AlMn2AgTe4 (space group C2) was studied in the RPA on the spins' coupling (on r2SCAN+U's orbitals), where its RPA energy difference ΔE = E(AFM) − E(FM) equals -267 meV per magnetic atom.

Within the RPA on the spins' coupling (on r2SCAN+U's orbitals), MgMnO2 (space group I-42d) is found to have a RPA energy difference ΔE = E(AFM) − E(FM) of -110 meV per magnetic atom and a J_RPA for the M–X–M superexchange path of -27.6 meV.

Within the RPA on the spins' coupling (on r2SCAN+U's orbitals), Mo4Al2O9 (space group P-3c1) is found to have a RPA energy difference ΔE = E(AFM) − E(FM) of -660 meV per magnetic atom.

Mo5Cr2LuO12 (space group R3) was studied in the RPA on the spins' coupling (on r2SCAN+U's orbitals), where its RPA energy difference ΔE = E(AFM) − E(FM) equals -291 meV per magnetic atom.